Computed values

compound, symmetry, system, method, remark, surface energy [J m⁻²]
Cd4ZnSSe4 (11-20), #160, 8.4 Å thick, Stillinger-Weber (force field), -, 0.82
ScZrPtPd (110), #216, 7.0 Å thick, PET-OMAD-S (machine-learned potential), -, 1.29
CaAg3Ga3, P21/m, "(010) surface, 10.9 Å film", r²SCAN, doubtful: it includes the strain energy of another functional's geometry, 0.80
V5Ru2 (100), #12, 13.9 Å thick, PET-MAD-S 1.6 (machine-learned potential), -, 3.32
RuCo3, P-6m2, "(11-20) surface, 5.1 Å film", MACE-MPA-0 (machine-learned potential), -, 2.54
Y4BiTe3 (100), #139, 12.2 Å thick, HSE12s, doubtful: it includes the strain energy of another functional's geometry, 0.38
Ta2NbCo9 (0001), #166, 6.2 Å thick, r²SCAN, -, 2.59
Cd5OS4 (100), #119, 8.1 Å thick, SevenNet-0 (machine-learned potential), "doubtful: the cells may differ in a second way, such as a distortion that only some of them made, so their differences needn't come from the stated change", 0.35
Zr2TaMoC4 (11-20), #160, 4.8 Å thick, r2SCAN+SOC, doubtful: it includes the strain energy of another functional's geometry, 3.22
Hg3ZnSe2Te2 (11-20), #160, 6.6 Å thick, MACE-MPA-0 (machine-learned potential), -, 0.09
gallium vanadate (GaVO4), #12, "(001) face, 12.4 Å thick", PET-MAD-S 1.6+D3(BJ) (machine-learned potential), -, 0.59
Ag2SiSe3 (010), #14, 10.3 Å thick, N12, doubtful: it includes the strain energy of another functional's geometry, 0.17
AuAlS2 (101), #84, 8.3 Å thick, r²SCAN, -, 0.40
Hf4InC2Sb (11-20), #187, 5.0 Å thick, HSE06, doubtful: it includes the strain energy of another functional's geometry, 2.10
InAl3As3Sb (010), #8, 8.3 Å thick, HISS, doubtful: it includes the strain energy of another functional's geometry, 0.72
Cd2OSe (100), #36, 7.5 Å thick, HSE06, doubtful: it includes the strain energy of another functional's geometry, 0.27
La3NiSi3 (010), #44, 6.5 Å thick, LDA, doubtful: it includes the strain energy of another functional's geometry, 1.50
Cd2HgS3 (100), #36, 6.2 Å thick, PBEsol, -, 0.40
IrRh (110), #59, 4.4 Å thick, PBEsol, -, 2.58
dizirconium silicide (Zr2Si), #189, "(10-10) face, 6.3 Å thick", HSE06, doubtful: it includes the strain energy of another functional's geometry, 2.23
TiCoNi4Al4 (010), #8, 8.1 Å thick, vdW-DF2, doubtful: it includes the strain energy of another functional's geometry, 1.33
Pt2Si3, P63/mmc, "(10-10) surface, 13.5 Å film", LDA, doubtful: it includes the strain energy of another functional's geometry, 2.13
InSbSe2 (10-10), #166, 12.0 Å thick, PBEsol, -, 0.34
AuCu (110), #221, 10.8 Å thick, MACE-MPA-0 (machine-learned potential), -, 0.90
TaNb9 (101), #123, 6.4 Å thick, PBEsol, -, 2.78
Ruddlesden-Popper barium orthostannate (100), #139, 6.2 Å thick, r²SCAN, -, 1.03
Zr2AlSi2 (010), #15, 7.8 Å thick, r2SCAN+SOC, doubtful: it includes the strain energy of another functional's geometry, 1.73
Rh5AgIn4 (101), #123, 9.4 Å thick, PET-MAD-S 1.6 (machine-learned potential), -, 1.92
Bi2SeO6 (110), #68, 10.7 Å thick, HSE06, -, 0.10
Ba2Cu2O3 (100), #12, 6.5 Å thick, MACE-MPA-0 (machine-learned potential), -, 0.54
MgIrGe (001), #129, 12.3 Å thick, HSE03, doubtful: it includes the strain energy of another functional's geometry, 0.84
SrLaCuSe3 (010), #11, 8.2 Å thick, PBEsol, -, 0.69